First-principles data

formula; system; functional; remark; result
a-HfO2 with an OH site density of 6.7 sites/nm²; "reaction [CH3S]* + HfCl4 → Cl* + [CH3S]HfCl3 at a full inhibitor layer of methanethiol (bound by MeSH + OH* → CH3S* + H2O; 3.3 per nm²), cell footprint 1.19 nm²"; rev-vdW-DF2//r²SCAN+rVV10; "not checked against measurements; in the adsorbed product the ligand only bridges to the surface; one patch of a glass that a learned potential made"; adsorbed-product state energy with respect to the isolated reactants -0.98 eV
amorphous TiO2 with 4.1 OH/nm² after O-H* + Mo(cht)(CO)3 → O-Mo(CO)3(cht·H)*; reaction Mo(CO)3(cht·H)* + H2 → MoH(CO)3(cht·H)* + H* (with that H on an atom that held the fragment), supercell area 1.46 nm², p_gas = 10 Pa; transition-state theory on rev-vdW-DF2//r²SCAN+rVV10; "not checked against measurements; a higher saddle may lie on the way; one patch of a glass that a learned potential made; the product can fall back, so it assumes a further step that takes 1 s; with estimated vibrations"; "log10(net TOF / s⁻¹) at 150 °C, without competing reactions -8.7; log10(net TOF / s⁻¹) at 250 °C, without competing reactions -8.2; log10(net TOF / s⁻¹) at 350 °C, without competing reactions -7.8; log10(net TOF / s⁻¹) at 450 °C, without competing reactions -7.6"
clean (111) surface of copper; "reaction Mo(PhEt)2 → C16H19Mo* + H* (by C-H scission; Mo(PhEt)2 = bis(ethylbenzene)molybdenum), cell footprint 1.48 nm²"; optB88-vdW//r²SCAN+rVV10; "r2SCAN+rVV10 missed its lab check on barriers; crowded by its periodic images; the adsorbed molecule is an ion; the path was followed in a higher electronic state; the saddle may be that of another motion"; ΔE‡ (from the adsorbed state) 1.59 eV
Si0.5Ge0.5(100) with OH on the Si end and H on the Ge end of each dimer, placed on alternate sides of the row; reaction Ge-H* + Hf(NMe2)4 → Ge-Hf(NMe2)3* + HNMe2 (Hf(NMe2)4 = tetrakis(dimethylamido)hafnium), cell footprint 1.22 nm²; ωB97M-V//r²SCAN+rVV10; "r2SCAN+rVV10 missed its lab check on barriers; one random arrangement of the alloy"; "ΔE‡ (from the adsorbed state) 0.90 eV; transition-state level, with the zero of energy at the separated reactants -0.32 eV"
bare TiSi2(001) in the C54 phase; "reaction MoO2Cl2 → MoO2Cl* + Cl* at a full inhibitor layer of bis(dimethylamino)dimethylsilane (bound by SiMe2(NMe2)2 → SiC4H12N* + C2H6N*; 1.3 per nm²), less one molecule per cell,, supercell area 1.57 nm², p_gas = 10 Pa"; transition-state theory on rev-vdW-DF2//r²SCAN+rVV10; "not checked against measurements; an upper limit; its electronic state is in doubt; the slab has a lower form; with estimated vibrations"; log10 of the reactive sticking probability at 400 °C 0.0
amorphous Al2O3 with 7.2 OH per nm²; "reaction SiMe2Cl2 → SiMe2Cl* + Cl* (with one of the surface's OH pulled off it and onto the Si in the product's settled form, so that the unit has no bond to the surface; SiMe2Cl2 = dichlorodimethylsilane), 1.11 nm² cell, gas at 10 Pa"; transition-state theory on rev-vdW-DF2//r²SCAN+rVV10; "this method missed its lab check on sticking probabilities; a lower path may exist; one patch of a glass that a learned potential made; the slab has a lower form; with estimated vibrations"; base-10 logarithm of the unimolecular rate constant from the adsorbed state in s⁻¹ at 250 °C 1.7
methylated a-SiO2 representing SiOCH, with surface densities of 2.8 nm⁻² for Si-CH3 and 1.4 nm⁻² for OH; "bis(N,N'-diisopropylacetamidinato)cobalt adsorbed on a full inhibitor layer of (dimethylamino)trimethylsilane (bound by SiMe3(NMe2) + H* → SiC3H9* + C2H7N; 0.7 per nm²), cell footprint 1.45 nm²"; r²SCAN+rVV10; "not checked against measurements; one patch of a glass that a learned potential made; the slab may have a lower form"; adsorption energy for molecular (undissociated) adsorption, negative if favourable -0.83 eV
bare W(110); "reaction AlMe2(OiPr) → AlC4H10O* + CH3* (AlMe2(OiPr) = isopropoxodimethylaluminium) at a full inhibitor layer of aniline (bound by aniline → C6H6N* + ½ H2; 2.7 per nm²), 1.48 nm² cell"; r²SCAN+rVV10; "an unconfirmed saddle; the inhibitors move aside, over an unknown barrier"; "reacting Al···C separation at the transition state 2.15 Å; reacting Al···W separation at the transition state 3.15 Å; reacting C···W separation at the transition state 2.91 Å"
bare (100) face of TiN; "reaction [C2H5S]* + Ru(EtCp)2 → EtCp* + [C2H5S]Ru(EtCp) (Ru(EtCp)2 = bis(ethylcyclopentadienyl)ruthenium) at a full inhibitor layer of diethyl disulfide (bound by Et2S2 → 2 C2H5S*; 2.8 per nm²), supercell area 1.78 nm², p_gas = 10 Pa"; transition-state theory on optB88-vdW//r²SCAN+rVV10; "not checked against measurements; from a constrained structure, not a true saddle; its electronic state is in doubt; with estimated vibrations"; base-10 logarithm of the unimolecular rate constant from the adsorbed state in s⁻¹ at 250 °C -36.0
bare Ru(0001); "bis(ethylcyclopentadienyl)ruthenium adsorbed on a full inhibitor layer of acetone (bound by acetone → C3H5O* + ½ H2; 4.4 per nm²), less one molecule per cell,, 1.57 nm² cell, gas at 10 Pa"; transition-state theory on optB88-vdW//r²SCAN+rVV10; "not checked against measurements; with estimated vibrations"; log10(θ) at adsorption-desorption equilibrium for the intact molecule, 250 °C, reactions ignored -2.0
(0001) surface of wurtzite CoO bearing 5.7 bridging OH groups per square nanometre, representing cobalt native oxide; "reaction O-[C3H9Si]* + Ru(EtCp)2 → O-Ru(EtCp)* + [C3H9Si]EtCp (Ru(EtCp)2 = bis(ethylcyclopentadienyl)ruthenium) at a full inhibitor layer of (dimethylamino)trimethylsilane (bound by SiMe3(NMe2) + H* → SiC3H9* + C2H7N; 2.8 per nm²), less one molecule per cell,, cell footprint 1.40 nm²"; HSE06-D3(BJ)//r²SCAN+rVV10; not checked against measurements; "adsorbed-product state energy with respect to the isolated reactants 2.83 eV; ΔE_r for non-interacting reactants going to non-interacting products 3.46 eV"
bare cubic TaN(100), distorted; "pentakis(dimethylamido)tantalum adsorbed on a full inhibitor layer of acetic acid (bound by AcOH → C2H3O2* + ½ H2; 5.2 per nm²), 1.54 nm² cell"; r²SCAN+rVV10; "its electronic state is in doubt; the ideal slab's distortion is peculiar to this cell"; "nearest-neighbour distance from the molecule's C to inhibitor H 2.62 Å; height of the precursor Ta atom above the topmost heavy atom of the undisturbed layer 4.1 Å; net molecular charge in the adsorbed state (Bader partitioning) 0.01 e"